crystal, space group, method, remark, calculated direct gap Eg^dir [eV]
ScTi3N5, "Cm, No. 8", HSE06, -, 2.60
NaLiSe, "Pnma, No. 62", HSE06, -, 3.50
LiPrS2, "I4_1/amd, No. 141", HSE06, 4f levels left out, 2.74
LiOH·H2O, "Cmc2_1, No. 36", r²SCAN+D4, -, 5.53